Calculated properties

Calculations on Ag<sub>2</sub>MnSSe<sub>3</sub>Si (Cm) with PBEsol yield an electron effective mass m* of 0.78 m₀.

With r2SCAN, we obtain for C<sub>2</sub>CuN<sub>3</sub> (Pnma) (+1% biaxial strain in the (001) plane) (remark: doubtful) an electron effective mass m* of 0.60 m₀.

With PBEsol, we obtain for BiInO3 (Pna21) (-0.8% uniaxial strain along [010]) an electron effective mass m* of 0.91 m₀.

Calculations on As<sub>4</sub>BeGeSiZn (P1) with AK13 (remark: doubtful) yield an electron effective mass m* of 0.24 m₀.

Calculations on BaHfS<sub>4</sub>Sr (Cmmm) (+0.5% biaxial strain in the (001) plane) with HSE06 (remark: doubtful) yield an electron effective mass m* of 0.27 m₀.

Calculations on Rb2PbBr2I2 (I4/mmm) with HSEsol yield an electron effective mass m* of 0.25 m₀.

With r²SCAN+rVV10, we obtain for SeTe<sub>2</sub> (P6<sub>3</sub>mc) (+3% uniaxial strain along [0001], other dimensions held) an electron effective mass m* of 0.12 m₀.

Calculations on As<sub>2</sub>BaO<sub>8</sub>Si (C2/m) with mBJ yield an electron effective mass m* of 0.62 m₀.

Calculations on As<sub>3</sub>H<sub>4</sub>MnNS<sub>6</sub> (R3) (+1.5% biaxial strain in the (0001) plane) with PBEsol (remark: doubtful) yield an electron effective mass m* of 0.93 m₀.

With r2SCAN, we obtain for GaInMgSSe<sub>2</sub>Te (P1) an electron effective mass m* of 0.21 m₀.

With r2SCAN, we obtain for AsF<sub>5</sub>Fr<sub>2</sub>O (I4mm) (at 4.5 GPa) an electron effective mass m* of 0.69 m₀.

With r2SCAN, we obtain for MgO<sub>3</sub>Ti (P4mm) (remark: doubtful) an electron effective mass m* of 1.04 m₀.

With HLE16, we obtain for Cu2GeSn3O6 (Cm) an electron effective mass m* of 0.37 m₀.

With vdW-DF-C09, we obtain for Ba<sub>2</sub>Sr<sub>2</sub>SiGe (P-4m2, No. 115) an electron effective mass m* of 0.18 m₀.

Calculations on C<sub>4</sub>H<sub>3</sub>Cl<sub>2</sub>NS (P2<sub>1</sub>/c) (at 6 GPa) with rVV10 yield an electron effective mass m* of 1.13 m₀.

With GLLB-SC, we obtain for SeTe<sub>2</sub>Zn<sub>3</sub> (C222) (-1.5% biaxial strain in the (001) plane) an electron effective mass m* of 0.07 m₀.

With r2SCAN, we obtain for AlInNi<sub>2</sub>Ta<sub>2</sub> (P-4m2) (remark: doubtful) an electron effective mass m* of 0.28 m₀.

With PBEsol, we obtain for MgNaSb (P4/nmm) (+2% uniaxial strain along [110], other dimensions held) an electron effective mass m* of 0.39 m₀.

With HSE06, we obtain for Ca<sub>6</sub>HfS<sub>8</sub> (Fm-3m) (-1.5% uniaxial strain along [111]) an electron effective mass m* of 0.54 m₀.

Calculations on hexagonal NiO<sub>3</sub>Sr (P6<sub>3</sub>/mmc) (+3% uniaxial strain along [1-100]) with HISS (remark: doubtful) yield an electron effective mass m* of 1.34 m₀.

Calculations on Mg3Zn3S4Se2 (P3m1) (-2% uniaxial strain along [1-100]) with HSE06 yield an electron effective mass m* of 0.21 m₀.

Calculations on a 2D slab of Ge<sub>2</sub>SeTe (+1.5% uniaxial strain along a shortest lattice vector) with HSE12s yield an electron effective mass m* of 0.10 m₀.

Calculations on K<sub>2</sub>MgSSe<sub>3</sub>Zr (P1) with r2SCAN (remark: doubtful) yield an electron effective mass m* of 0.58 m₀.

With PBEsol, we obtain for Fr2KGaCl6 (Fm-3m) an electron effective mass m* of 0.51 m₀.

With LDA, we obtain for CsSe3 (P-1) (+1.6% uniaxial strain along [001]) an electron effective mass m* of 0.96 m₀.

Calculations on 3R-CuO<sub>2</sub>Sc with HSE06 yield an electron effective mass m* of 0.68 m₀.

With HSE06, we obtain for CdCl<sub>12</sub>Cs<sub>4</sub>Sc<sub>2</sub> (R-3m) (remark: doubtful) an electron effective mass m* of 2.07 m₀.

Calculations on F<sub>8</sub>TlV (Amm2) (+2% uniaxial strain along [001]) with rSCAN yield an electron effective mass m* of 0.58 m₀.

Calculations on CsRb3Pd2H8 (P-4) (at 1 GPa) with PBEsol yield an electron effective mass m* of 1.04 m₀.

Calculations on C8H6O2 (P21/c) with HSE06+D3 (remark: doubtful: two programs disagree under rVV10) yield an electron effective mass m* of 2.95 m₀.

Calculations on MgV2O5 (Cmcm) (at 6 GPa) with r2SCAN yield an electron effective mass m* of 2.55 m₀.

With rev-vdW-DF2, we obtain for Cl<sub>7</sub>Nb<sub>3</sub>Te (P3m1) an electron effective mass m* of 1.86 m₀.